[PBEsol+D3(BJ)] InAl2As2Bi (space group P3m1): G_VRH = 26.79 GPa, aggregate Young's modulus Y (VRH) = 69.92 GPa, C11 = 100.8 GPa, C12 = 43.42 GPa, C13 = 34.22 GPa, C33 = 111.8 GPa